Computed values

When cubic MnSc2O4 (Fd-3m, No. 227) is calculated with r2SCAN+U, the net magnetic moment μ is 0.00 μB per atom. We ran r2SCAN on tetragonal Sc4Ru7Si2As4 (I4/mmm, No. 139) and found that its net magnetic moment μ is 0.00 μB per atom.